amorphous SiO2 with 4.1 OH per nm², etch step (*O)2Si(OH)2 + HF(g) + HF(g) → (*O)2SiF(OH) + HF(g) + H2O(g) (HF replacing OH, with a second HF as the proton's relay), at a site where one Si atom starts bonded to O at 1.60, O at 1.63, O at 1.64, O at 1.64 Å, 1.45 nm² cell | ωB97M-V//r²SCAN+rVV10 with a CCSD(T) cluster correction (remark: not checked against measurements; one patch of a glass that a learned potential made; one site of one small amorphous model; the surface is metastable, as it has a lower form) | E_ads of both molecules together before reaction (negative if bound): -1.09 eV | E_rxn, isolated reactants to isolated products: -0.22 eV | reaction energy before product desorption, relative to the separated reactants: -1.03 eV | desorption energy of the two gaseous products together: 0.80 eV
amorphous GaZnO_x (Ga/Zn = 5/1), O atom (bonded to 3 Ga at 1.88 to 1.89 Å) (the lower in coupling of 2 such), defect-free quenched configuration #6 | HSE06 on r²SCAN geometries (remark: such values missed their lab check; a learned potential made the glass) | C_Q (e²qQ/h) of ¹⁷O: 5.78 MHz
zinc-blende GaSb (#216), Sb-site O (O(Sb)), charge state -1, O relaxed off-center | PBEsol (partly with r²SCAN force constants) + T-matrix (remark: not checked against measurements; the defect's scattering is probably a little low; a charged defect's resonance can depend on the cell's size; from a small supercell, whose images affect the defect strongly; the host's gap nearly or wholly closes in this functional; sensitive to a small gap between the defect's levels) | lowest phonon scattering resonance frequency (sharp or broad) from phase-shift analysis: 1.2 THz
bare (100)-oriented silicon surface with asymmetric dimers in a primitive (2×2) pattern, C atom (bonded to N and 3 C; C-N 1.48 Å, C-C 1.52 to 1.53 Å) of intact adsorbed SiH2(NHtBu)2, adsorbate coverage of 0.42 per nm² | PBEsol ΔSCF on r²SCAN+rVV10 geometries (remark: its lab check passed, but had no case like this; at best metastable, as a reacted form is lower) | EB(C 1s) (adsorbate-free surface E_vac = 0, calibrated to one experimental line): 291.40 eV
ZnTe (#216), Zn-site Cd (Cd(Zn)) | r²SCAN+rVV10 | Bader charge on Cd for defect charge state q = 0: 0.56 e
bare WC(0001), ending in W, ordered monolayer of the carboxylic acid C5H10O2 (R-COOH → RCOO* + ½ H2, R = butyl), surface density 3.9 molecules per nm², 2 in each cell | optB88-vdW on rev-vdW-DF2 geometries (remark: not checked against measurements; noisy by about 0.05 eV) | WF of the uncoated surface: 5.10 eV
monoclinic HfO2 (P21/c), Sn on Hf's site next to interstitial O, charge +1, spin 1/2, about C1 symmetry, nucleus: Hf with 8 O at 2.09 to 2.27 Å, 2.16 Å from the atom with the most spin | DD-PBE0 on HSE06 geometries (remark: the isotropic part lacks core polarization) | isotropic component of the ¹⁷⁷Hf hyperfine tensor: -15.8 MHz | axial part (A∥ − A_iso)/2 of the ¹⁷⁷Hf hyperfine tensor: -0.49 MHz
*Co(CO)3(NO) decomposition to *Co(CO)2(NO) + *CO over the Si-terminated (111) facet of CoSi2 already covered by 8.1 H adatoms per nm², 1.12 nm² of surface per periodic cell | rev-vdW-DF2 (remark: this method missed its lab check on clean surfaces' barriers; counts from the reactant's rearranged layer; the top may be too high, as its layer is in a higher form than the reactant's; the clean surface's value is doubtful) | ΔΔE_TS (covered − clean, each vs. gas phase): 0.01 eV
amorphous GaZnO_x (Ga/Zn = 1/2), O atom (bonded to 2 Ga and 1 Zn at 1.81 to 2.01 Å), defect-free quenched configuration #3 | r2SCAN meta-GGA (remark: such values missed their lab check; a learned potential made the glass; the sign means little, as η is near 1) | C_Q (e²qQ/h) of ¹⁷O: 5.67 MHz | ηQ: 0.92
reaction RhCp(CO)2* → Rh(cyclo[CCHCHCHCH])(CO)2* + H* on Rh(211) precovered with 11.2 H per nm², 1.78 nm² of surface per periodic cell | harmonic transition-state theory on optB88-vdW//rev-vdW-DF2 (remark: the same calculation in rev-vdW-DF2 missed its lab check on clean surfaces' barriers; the barrier may be too low, as DFT didn't follow the whole path; DFT didn't follow the whole path; the saddle is mainly another motion than the bond's breaking; may be too fast, as any rise to the separated fragments isn't counted) | log10 γ (reaction probability per gas-phase collision with the surface, no blocking by the layer, 300 °C): 0.0
bare (0001) surface of α-Al2O3, C atom (in CO; bonded to O, and to Al of the surface) of the adsorbed product of the step CCTBA → CO* + C11H10Co2O5* (CCTBA dissociates at its Co-C bond), adsorbate coverage of 0.73 per nm² | r²SCAN on r²SCAN+rVV10 geometries (remark: the product may have lower forms; less sure, as electrons probably drifted into a level that the hole pulls down) | Bader atomic charge q(C) in the core-hole final state, hole charge counted: 0.56 e | adsorbate's uptake of Bader electrons in response to core ionisation (overstates the charge transfer): 0.43
bare monoclinic ZrO2(-111), C atom (bonded to O and W, and to O of the surface) of intact adsorbed W(CO)6, coverage 0.75 per nm² | r²SCAN on r²SCAN+rVV10 geometries (remark: less sure, as electrons probably drifted into a level that the hole pulls down) | Bader atomic charge q(C) in the core-hole final state, hole charge counted: 0.38 e | adsorbate's uptake of Bader electrons in response to core ionisation (overstates the charge transfer): 0.71
4H-SiC (P63mc), Mg on Si's site next to interstitial C, on the quasi-cubic site of Si, net spin 0 μB at charge 0 and 1 μB at charge -1 | r²SCAN + one-dimensional multiphonon theory with HSE06 coupling (remark: other routes probably dominate; such values missed their lab check badly, and real capture can be far faster) | direct MPE hole capture cross section at 300 K (initial charge -1): 3.6e-19 cm²
amorphous In-Ga oxide (In:Ga = 2:1), O atom (neighbours Ga at 1.95 Å (which has 6 O), Ga at 1.96 Å (5 O), In at 2.14 Å (6 O), Ga at 2.27 Å (5 O)), defect-free, quenched sample 2, 1 eV broadening, energy scale calibrated to ZnO's measured peak | r²SCAN with a full core hole (remark: not checked against measurements; a learned potential made the glass) | σ_peak (O K-edge absorption, 1st of 2 peaks): 0.99 Mb | O K-edge XAS peak cross-section (peak 2 of 2): 0.93 Mb
pristine aluminum (111) substrate, surface Al atom (bonded to 2 Al, and to 2 F and N of the adsorbate; 1.4 Å above the adsorbate-free surface's top heavy atom) beside reacted NF3 (split into N (on Al) and 3 × F (on Al)), adsorbate coverage of 0.91 per nm² | r²SCAN on r²SCAN+rVV10 geometries (remark: other products may be lower) | ground-state q_Bader(Al): 2.09 e | Bader atomic charge q(Al) in the core-hole final state, hole charge counted: 1.57 e
single Re atom on freestanding 1T-HfS2 monolayer with one S vacancy in the top S layer, adsorption from the upper side, 47 sheet atoms per supercell | r²SCAN+rVV10 | HOMO energy referenced to vacuum at the atom-bearing face: -5.65 eV | E_LUMO − E_vac (atom side): -4.96 eV
adsorbed S atom on the Ti(0001) surface, S coverage 1.9 atoms/nm², lowest-energy site | rev-vdW-DF2 (remark: this method missed its lab check on pure metals; magnetic, but relaxed without spin) | adsorption energy Ead of sulfur with μ_S = E(H2S) − E(H2) (gas-phase molecules, Ead < 0 exothermic): -3.46 eV
amorphous Ga2O3, H atom (neighbours Ga at 1.60 Å (which has 3 O), Ga at 2.05 Å (5 O); nearest O at 2.58 and 2.64 Å) at interstitial H (charge -1; as H on metal; nearest metals Ga at 1.6 Å, Ga at 2.0 Å, Ga at 3.1 Å, Ga at 3.6 Å and Ga at 3.6 Å) | HSE06 on r²SCAN geometries (remark: such values missed their lab check, which had only other elements; a learned potential made the glass; usually not the lowest form at this charge) | electric quadrupole coupling constant C_Q of the ²H nucleus: 0.057 MHz | ηQ: 0.46
near-interface N_O in an a-HfO2/a-InGaZn4O7 stack, 4.0 Å deep in the a-InGaZn4O7 layer measured from interface 2, bonded to 1 Ga and 2 Zn | TASK (remark: one site in one model; the glass itself may hold the carrier; includes a wider rearrangement of the stack; not converged with the cell's size; an unsure charge correction; the same calculation in HSE06 missed its lab check) | E(+5/+2) − EV, with EV of amorphous InGaZn4O7: 0.72 eV
S-decorated O vacancy near the interface of amorphous Al2O3 on amorphous InGaZnO4, 0.7 Å from interface 2 on the amorphous InGaZnO4 side | HISS (remark: one site in one model; one charge is only metastable; the passivant doesn't stay bonded at the defect; includes a wider rearrangement of the stack; an unsure charge correction; its depth differs with its charge; the same calculation in HSE06 missed its lab check) | E(+4/+3) − EV, with EV of amorphous InGaZnO4: 5.14 eV
a shorted capacitor of polar (Pca21) Hf0.5Zr0.5O2 (111) between Rh(111) electrodes, 6 cation planes thick, ordered alloy, fcc Rh strained to fit the film, abrupt single-domain model, polarization counted from cubic fluorite, with 1/2 F added for each outermost cation at its top interface, polarized toward the top interface | r²SCAN+rVV10 (remark: not checked against measurements; rough, as the potential in the film isn't linear; the film became distorted at an interface) | out-of-plane electric field in the film (negative when opposite to the polarization): 1.8 MV/cm
Cl adatom defect in free-standing monolayer SnO | dielectric-dependent range-separated hybrid r²SCAN (remark: such values missed their lab check) | (+/-) thermodynamic transition level above the valence band edge: 2.48 eV | (+/-) thermodynamic transition level below the conduction band edge: 3.14 eV | charge-state transition energy E(+1/-1) on the absolute vacuum scale: -4.58 eV
rearranged form of bare C54-TiSi2(001), after adsorbing 7.7 N per nm², reaction N(g) → N(surface), 1.57 nm² cell | rev-vdW-DF2//r²SCAN+rVV10 (remark: not checked against measurements; a rebuilt layer, which a real surface needn't reach) | mean ΔE_rxn from zero up to this coverage: -6.62 eV
ZnSe:Sb (F-43m, N_Sb = 6.9×10²⁰ cm⁻³, 3.12% of Se sites), periodic array of neutral dopants, at the undoped r2SCAN lattice, a competing form, site symmetry 3m | r2SCAN meta-GGA (remark: not checked against measurements) | E_rel vs. the preferred configuration of -43m site symmetry: -0.03 eV | average first-shell distance around antimony: 2.579 Å | distance from Sb to its closest neighboring atom: 2.538 Å | largest first-shell Sb–neighbor separation: 2.700 Å | off-centre displacement of antimony: 0.04 Å | total moment μ_tot per dopant: 1 μB